Simulation summary

monoclinic ZrO2 in P21/c, Ga on Zr's site next to Ta on Zr's site, charge -1, spin 1/2, about C1 symmetry, nucleus: Zr with 7 O at 2.06 to 2.33 Å, 3.27 Å from the atom with the most spin
functional: PBEsol on HSE06 geometries
remark: hardly checked against measurements for such a metal; the isotropic part is numerically unsure by about 3 MHz; the isotropic part lacks core polarization
isotropic hyperfine parameter a for zirconium-91: 14.0 MHz